Calculated properties

| crystal | symmetry | theory | result |
|---|---|---|---|
| Ce₂PbRb₂S₆ | C2/m | r²SCAN+rVV10 | mean Bader basin volume V_Bader of Rb 28.9 Å3; mean Bader basin volume V_Bader of Pb 25.2 Å3; mean Bader basin volume V_Bader of Ce 18.7 Å3; mean Bader basin volume V_Bader of S 33.9 Å3 |
| CuYC | C2/m | DFT-r2SCAN | mean Bader basin volume V_Bader of Y 14.5 Å3; mean Bader basin volume V_Bader of Cu 17.7 Å3; mean Bader basin volume V_Bader of C 13.7 Å3 |
| Na₃NiAsO₇C | P2₁/m | r²SCAN+U | mean Bader basin volume V_Bader of Na 8.5 Å3; mean Bader basin volume V_Bader of Ni 9.5 Å3; mean Bader basin volume V_Bader of C 3.5 Å3; mean Bader basin volume V_Bader of As 7.7 Å3; mean Bader basin volume V_Bader of O 15.6 Å3 |
| PdCoMn₂ | P4/mmm | DFT-r2SCAN | mean Bader basin volume V_Bader of Mn 11.2 Å3; mean Bader basin volume V_Bader of Co 13.3 Å3; mean Bader basin volume V_Bader of Pd 17.9 Å3 |